Computed values

With r²SCAN, we obtain for Re47In [P-62m] a density of 20.74 g/cm³, an energy above competing phases of 33 meV/atom and a states at Fermi level of 0.77 per eV per atom.
Calculations on ZrGeTe [P4/nmm] with r²SCAN yield a density of 6.76 g/cm³, an energy above competing phases of -49 meV/atom, a cohesive energy of 4.84 eV/atom and a states at Fermi level of 0.22 per eV per atom. Experiment gives it a density of 7.51 g/cm³ (tetragonal, directly measured, not X-ray).
Calculations on NaZnAlF6 [Imma] with r²SCAN yield a density of 3.06 g/cm³, an energy above competing phases of 41 meV/atom and a cohesive energy of 4.50 eV/atom.
With r²SCAN, we obtain for Ni2CoV [I4/mmm] a density of 8.59 g/cm³, an energy above competing phases of 32 meV/atom and a cohesive energy of 4.82 eV/atom.
With r²SCAN, we obtain for Ca2AgSi [Imma] a density of 3.57 g/cm³, an energy above competing phases of 29 meV/atom, a cohesive energy of 3.37 eV/atom and a states at Fermi level of 0.58 per eV per atom.
With r²SCAN, we obtain for WAcN3 [R3c] a density of 11.07 g/cm³, an energy above competing phases of -80 meV/atom and a cohesive energy of 6.37 eV/atom.
With r2SCAN+rVV10, we obtain for 3R-CuYO2 a density of 5.05 g/cm³, an energy above competing phases of 36 meV/atom and a cohesive energy of 6.16 eV/atom.
Calculations on tetragonal potassium azide [I4/mcm] with r2SCAN+rVV10 yield a density of 2.13 g/cm³ and a cohesive energy of 4.07 eV/atom. As measured, it has a density of 2.038 g/cm³.